DFT results

According to r2SCAN + T-matrix and Boltzmann transport, an Al atom occupying a Ge lattice site (Al_Ge) in tetragonal GeO₂ (defects of charge -1, no scattering by free electrons or holes, mean over crystal directions) (remark: this method missed its lab check on dopants that give free carriers; the defect's scattering is probably a little low) has a lattice thermal conductivity at 300 K (1e17 defects/cm³) of 53.5 W/(m K), a lattice thermal conductivity at 300 K (1e18 defects/cm³) of 53.5 W/(m K), a lattice thermal conductivity at 300 K (1e19 defects/cm³) of 53.1 W/(m K), a lattice thermal conductivity at 300 K (1e20 defects/cm³) of 49.8 W/(m K) and a lattice thermal conductivity at 300 K (1e21 defects/cm³) of 35.7 W/(m K). According to HSE06 on r2SCAN geometries, a Zn atom (bonded to 4 O; 2.14 Å from the defect) at an O vacancy (charge 0; the missing O was bonded to 1 In, 1 Ga and 2 Zn; nearest metals Ga at 1.5 Å, In at 2.0 Å, Zn at 2.1 Å, Zn at 2.8 Å and Zn at 2.9 Å) in amorphous InGaZnO_x (In/Ga/Zn molar ratio 5/1/6) (remark: such values missed their lab check; a learned potential made the glass; the sign means little, as η is near 1) has a quadrupole coupling C_Q of ⁶⁷Zn of -20.6 MHz. According to B2GP-PLYP-D3(BJ)//ωB97X-D3(BJ), dissociative ionization of gaseous CClBrI₂ into CClI₂ + Br⁺ + 2 e⁻ by electron impact (remark: this method's mean absolute error is over its lab check's limit) has a thermochemical threshold energy at 0 K of 13.87 eV. At the HISS + one-dimensional multiphonon theory with HSE06 coupling level, interstitial H in zinc-blende InP [F-43m] (net spin 1 μB at charge 0 and 0 μB at charge -1, in a metastable form at charge 0) (remark: one charge is never the lowest (negative U); from an extrapolated curve; other routes probably dominate; such values missed their lab check badly, and real capture can be far faster) shows a direct multiphonon capture cross-section at 300 K (hole capture at charge -1) of 4.1e-15 cm². According to ωB97M(2)//PBE0-D3(BJ), the gas-phase reaction ZnMe(NEt2) → ZnHMe + EtN=CHMe (remark: not checked against measurements) has a reaction enthalpy at 298 K of 98.7 kJ/mol. According to rev-vdW-DF2, the reaction 3/2 Mo(s) + O3(g) → 3/2 MoO2(s) (remark: not checked against measurements) has an electronic reaction energy of -10.72 eV, a reaction free energy with each gas at 1 bar (200 °C) of -9.65 eV, a reaction free energy with each gas at 1 bar (300 °C) of -9.43 eV and a reaction free energy with each gas at 1 bar (400 °C) of -9.23 eV. At the r²SCAN level, the Si-terminated fluorite CoSi2(111) / 4 atomic planes of bcc W(110) / Si-terminated fluorite CoSi2(111) junction (stacking sequence from the bottom, 8:15:8 surface-cell match, coherency strain at most 3.4%, relative azimuthal rotation of close-packed rows between neighbours 5° then 5°, untwinned leads of identical orientation) (remark: this method missed its lab check; an idealized interface) shows a work of adhesion (between the W and the upper CoSi2) of 3.66 J/m². At the harmonic transition-state theory on RPBE//rev-vdW-DF2 level, the loss of one H atom from adsorbed CH₄ to the Al/Sc-terminated Al₃Sc(111) surface, leaving CH₃* and H* shows a log10 of the forward rate constant in s⁻¹ (200 °C) of -3.0, a log10 of the forward rate constant in s⁻¹ (300 °C) of -0.5, a log10 of the forward rate constant in s⁻¹ (400 °C) of 1.3, a log10 of the backward rate constant in s⁻¹ (300 °C, per site at unit coverages) of 3.6 and a log10 of the reaction probability per collision from the gas (300 °C) of -14.7.